First-principles data

[DFT-r2SCAN] NiSi2 (nickel disilicide) (#225), freestanding (111) thin film (t = 1.86 nm), 18 atomic layers, Si termination top and bottom, bulk-truncated d_12(Si–Ni) = 0.78 Å: relaxed d_1,2 (top layer = 1) = 0.712 Å, relaxed d_2,3 (top layer = 1) = 0.698 Å, relaxed d_3,4 (top layer = 1) = 1.589 Å
[DFT-r2SCAN] MoP (molybdenum phosphide) (#187), freestanding (0001) thin film (t = 4.93 nm), 31 atomic layers, symmetric Mo termination: relaxed d_1,2 (top layer = 1) = 1.393 Å, relaxed d_2,3 (top layer = 1) = 1.685 Å, relaxed d_3,4 (top layer = 1) = 1.574 Å
[DFT-r2SCAN] WC (tungsten carbide) (#187), freestanding (0001) thin film (t = 4.12 nm), 29 atomic layers, symmetric W termination: relaxed d_1,2 (top layer = 1) = 1.355 Å, relaxed d_2,3 (top layer = 1) = 1.445 Å, relaxed d_3,4 (top layer = 1) = 1.409 Å
[DFT-r2SCAN] NiSi (nickel monosilicide) (#62), freestanding (010) thin film (t = 1.84 nm), slab of 11 atomic layers, ordered H adlayer (3.5 atoms/nm²) on the top surface: relaxed d_1,2 (top layer = 1) = 1.528 Å, relaxed d_2,3 (top layer = 1) = 1.656 Å, relaxed d_3,4 (top layer = 1) = 1.667 Å